With r2SCAN on HSE06 geometries, we obtain for an Al_Ga-Mn_Ga pair in wurtzite GaN (No. 186) (charge 0, spin 2, about Cs symmetry, nucleus: Ga with 4 N at 1.94 to 1.98 Å, 3.16 Å from the atom with the most spin) a C_Q(⁶⁹Ga) of 7.49 MHz and a Voronoi spin population of the atom of 0.004 electrons.
Calculations on Hf on Ga's site next to interstitial O in β-Ga2O3 (C2/m) (charge 0, spin 1/2, on the Ga site with 6 O at a mean 2.00 Å, about C1 symmetry, nucleus: Ga with 5 O at 1.86 to 2.00 Å, 2.0 Å from the atom with the most spin) with DD-PBE0 on HSE06 geometries (remark: this charge is never the stable one) yield a C_Q(⁶⁹Ga) of 21.4 MHz and a Voronoi spin population of the atom of -0.010 electrons.